Calculated properties

DFT (r2SCAN) gives PtAg4Au (P4/mmm) a unscreened plasma energy of free electrons of 7.47 eV, a least unscreened plasma energy over polarisations of 6.63 eV, a plasmonic quality −ε1/ε2 at 633 nm of 1.4, a sunlight absorbed by an opaque piece of 24 %, a daylight through a 10 nm film of 40 % and a width of hyperbolic range of 0.00 eV.

r²SCAN+rVV10 gives ordered RuTe₁.₅Se₀.₅ (Pm) an interband ε2 (0.5 eV) of 5.2, an interband ε2 (0.75 eV) of 8.6, an interband ε2 (1 eV) of 18, an interband ε2 (1.25 eV) of 26, an interband ε2 (1.5 eV) of 26 and an interband ε2 (2 eV) of 18.

r²SCAN+U gives Mo₂Er₅O₁₂ (C2) a net moment without 4f moments of 0.00 μB per formula unit.

hybrid DFT (HSE06) predicts that PdLi₄SbO₆ (C2) has a calculated band gap of 2.06 eV.